Computed values

Si–N bond cleavage in the silicon nitride cluster model Si(NH₂)₂(OH)-N(SiH₃)₂ by F⁻ with NH₄⁺ in aqueous solution, 3 additional explicit water molecules, 1 M preassociated etchant, alternative associative pathway, not the lowest path found by PBE0-D3(BJ)/SMD//B3LYP-D4 (remark: this method missed its lab check; ωB97M-V's Si-N barriers are far below those from measured etch rates) => maximum Gibbs energy rise from the reactants or any minimum to a later transition state at 25 °C 83.8 kJ mol⁻¹
Ir(111)-(2×2)-O (θ = 1/4, fcc sites), surface O atom (bonded to 3 Ir, and to Ga of the adsorbate; 0.1 Å above the adsorbate-free surface's top heavy atom) beside intact adsorbed GaCl3, areal coverage of 0.98 per square nanometer by PBEsol ΔSCF on r²SCAN+rVV10 geometries (remark: its lab check passed, but had no case like this; at best metastable, as a reacted form is lower) => O 1s core-level binding energy relative to E_F (calibrated against one experimental peak) 530.89 eV
reconstructed α-cristobalite SiO₂(101) with NH₂, after replacing 1.2 NH₂ per nm² by F, lateral cell area of 1.63 nm² by r²SCAN+rVV10 (remark: the surface is metastable, as it has a lower form) => vacuum level offset between the modified and unmodified surfaces (modified minus unmodified), referenced to the bulk-like region of the slab 0.64 eV
individual Si atom on the (211) surface of Mo by transition-state theory on r²SCAN+rVV10 (remark: this method missed its lab check on barriers; the slab's magnetism may be an artefact) => single-path hopping rate in the most favourable direction at 25 °C 200 s⁻¹, single-path hopping rate in the most favourable direction at 100 °C 24000 s⁻¹, single-path hopping rate in the most favourable direction at 250 °C 5.8e+06 s⁻¹, single-path hopping rate in the most favourable direction at 400 °C 1.2e+08 s⁻¹
near-interface oxygen vacancy in a-La₂O₃/a-SiO₂, 5.8 Å from interface 2 on the amorphous La₂O₃ side, bonded to 3 La atoms, E_F at the valence-band top of amorphous La₂O₃, relative to molecular O₂ by r²SCAN (remark: one site in one model; not checked against measurements) => formation energy of the +1 charge state 2.50 eV
monoclinic ZrO₂ (P2₁/c), substitutional N impurity at the O site, at the O site with 3 Zr neighbors (average distance 2.09 Å), spin moment 0 μB in the +5 charge state and 1 μB in the +4 charge state by r²SCAN (remark: it has rearranged away from the named sites; a lower electronic state was found; such values missed their lab check) => relaxation energy in charge state +5, from the equilibrium geometry of charge state +4 1.04 eV, Huang-Rhys parameter for charge state +5, from the relaxed geometry of charge state +4 23, effective vibrational quantum ħΩ at charge +5 along the generalized coordinate Q between charge states +5 and +4 39 meV, relaxation energy in charge state +4, from the equilibrium geometry of charge state +5 1.26 eV, Huang-Rhys parameter for charge state +4, from the relaxed geometry of charge state +5 26, effective vibrational quantum ħΩ at charge +4 along the generalized coordinate Q between charge states +5 and +4 44 meV
O-deficient site (V_O) with added H close to the a-HfO₂/a-Al₂O₃ interface, 0.1 Å from interface 1 on the amorphous Al₂O₃ side by HSE (remark: one site in one model; the glass itself may hold the carrier; the passivant doesn't stay bonded at the defect; the defect moves or rebonds away from this site; its depth differs with its charge; this method missed its lab check) => thermodynamic charge-state transition energy (+4/+3) measured from the valence band top of amorphous HfO₂ 0.05 eV
cubic Al₃Sc (Pm-3m), isolated [111] wire in vacuum, 2.15 nm in diameter,, 151 atoms/cell, cell formula Al₁₁₃Sc₃₈ by PBEsol on rescaled r²SCAN geometries (remark: this method missed its lab check on elements' work functions) => Φ 3.80 eV
tetragonal Ru₂Al₃ (I4/mmm), Os₂Al₃-type, (010)[100] shear, other stress components relaxed by r²SCAN (remark: past the first instability in r2SCAN) => true shear stress τ at γ = 24.5% 25.4 GPa, true shear stress τ at γ = 28% 27.2 GPa, true shear stress τ at γ = 31.5% 28.2 GPa, true shear stress τ at γ = 32.4% 28.3 GPa, true shear stress τ at γ = 33.2% 28.3 GPa, true shear stress τ at γ = 34.1% 27.9 GPa
gaseous W(CO)5(thf), name: pentacarbonyl(tetrahydrofuran)tungsten by ωB97M-V without VV10//ωB97X-D3(BJ) => total dipole moment 7.74 D
cubic Y₂O₃ (Ia-3), vacancy–N complex (v_Y–N_O), charge +4, C1 symmetry, local vibrational mode: the 3rd highest of 6, mostly of atoms other than the defect's N by r²SCAN (remark: its lab check passed, but had no case like this) => harmonic wavenumber ν̃ 1072 cm⁻¹
4H-SiC, vacancy–Ga complex (v_C–Ga_Si), 4H polytype, charge -1, on the C site with 4 Si at 1.89 Å and the Si site with 4 C at 1.89 to 1.90 Å, atom: Ga with 3 C at 1.99 to 2.08 Å, part of the defect by r²SCAN ΔSCF (remark: such values missed their lab check, which had only other elements) => Ga 2p XPS chemical shift vs. Ga on the Si site (q = -1) 0.21 eV, initial-state Ga 2p binding-energy shift with respect to the Ga_Si defect with charge -1 0.45 eV, final-state component of the Ga 2p CLS (vs. Ga_Si with q = -1) -0.24 eV